Computed values

RP Sr3Zr2O7, (001) film at -2% biaxial strain, space group Cmc21
functional: r2SCAN+rVV10
remark: not checked against measurements
effective coordination number (ECoN) of Zr: 6
maximum zirconium offset with respect to its site in the ideal structure: 0.06 angstrom
maximum oxygen offset with respect to its site in the ideal structure: 0.50 angstrom

ZrO2, polar orthorhombic phase (Pca21), (001)-oriented film, +3% biaxial strain
functional: r2SCAN+rVV10
Zr effective coordination number: 6.4
average bond distance of Zr to its bonded neighbors: 2.158 angstrom
O effective coordination number: 3.3
average bond distance of O to its bonded neighbors: 2.159 angstrom